formula & space group & system & functional & result \\
\hline
trigonal TiPtS$_{2}$Se$_{2}$ & P$\bar{3}$m1, trigonal & 1.5 GPa & HSE06+D3(BJ) & minimum optical phonon frequency ω$_{min}$ at the Γ point (imaginary modes negative) 50.21 cm⁻¹ \\
rhombohedral ThOHCl & R$\bar{3}$m, rhombohedral & - & RS-DDH & computed minimum direct energy gap 6.146 eV \\
Ca2 N1 Ni1 Pt1 & P4/mmm & - & mBEEF & ΔE$_{f}$ -0.69 eV per atom \\
rhombohedral Ca$_{2}$AsPS$_{6}$ & R3, rhombohedral & +1% equibiaxial strain in (0001), other strain components zero & HSE12 & computed minimum direct energy gap 3.862 eV \\